We ran vdW-DF-C09 on CdPb2Se3 (space group P-3m1) and found that its VRH shear modulus G is 25.25 GPa, its Hill-averaged Young's modulus is 66.19 GPa, its elastic stiffness constant C11 is 90.05 GPa, its elastic stiffness constant C12 is 41.63 GPa and its elastic stiffness constant C13 is 45.80 GPa. When In3GaSb4 (space group R3m) is calculated with PET-OMat-S (machine-learned potential), the VRH shear modulus G is 18.10 GPa, the Hill-averaged Young's modulus is 46.91 GPa, the elastic stiffness constant C11 is 66.05 GPa, the elastic stiffness constant C12 is 26.86 GPa, the elastic stiffness constant C13 is 21.04 GPa and the elastic stiffness constant C33 is 75.32 GPa. We ran PBEsol on NaCP (space group #9) and found that its VRH shear modulus G is 6.35 GPa, its Hill-averaged Young's modulus is 15.17 GPa, its highest Gamma-point phonon wavenumber of the calculated cell is 1188 cm⁻¹, its Poisson's ratio (Hill) is 0.194, its polycrystalline longitudinal sound velocity is 3.095 km s⁻¹ and its polycrystalline transverse sound velocity is 1.907 km s⁻¹. We ran SevenNet-l3i5 (machine-learned potential) on Ni5ZnSe (space group #123) and found that its VRH shear modulus G is 38.23 GPa, its Hill-averaged Young's modulus is 105.4 GPa, its elastic stiffness constant C11 is 181.0 GPa, its elastic stiffness constant C12 is 132.0 GPa, its elastic stiffness constant C13 is 128.1 GPa and its elastic stiffness constant C33 is 163.1 GPa.